DFT results

Compound; Symmetry; System; Theory; Remark; Lowest optical phonon at the zone centre (negative if imaginary) [cm⁻¹]
RuAu3; Pm-3m; on the lattice of RuPt3; BEEF-vdW; -; 113.0
Al4N3Sb; Pmm2; -; DFT (PBEsol); -; 104.6
CaYZn2Ge2; P-3m1; on the lattice of CaYCu2Ge2; PET-OMat-S (machine-learned potential); -; 48.14
YNi₄Ga; Cmmm; -; HISS; -; 101.1
LuScAu2O6; P2/m; +3% biaxial strain in the (100) plane; DFT (PBEsol); -; 46.99
TiVGe; I4/mmm; +1% uniaxial strain along [100]; DFT (PBEsol); -; 130.6
LiVTe₂; P6₃/mmc; +2% equibiaxial strain in (0001), other strain components zero; PET-OMAD-S (machine-learned potential); -; 33.98
YAuF₆; R3̄; -; DFT (r2SCAN); doubtful: it relaxed to a cell whose proportions differ from the given one's by over 8%; -292.6